DFT results

Crystal; Space group; System; Method; Remark; Result
Ge2CO2; I-4m2; isolated sheet, N = 2 layers; PBE+D3(BJ); -; "average nearest-neighbor distance 1.847 angstrom; thickness d from the bottommost to the topmost atom 10.46 angstrom; mean layer spacing 6.266 angstrom"
ScInN2; P-3m1; neutral v(Sc) (site 1 of 2), 36 atoms per supercell; DFT (PBEsol); doubtful; total spin magnetic moment of the cell 1.001 Bohr magnetons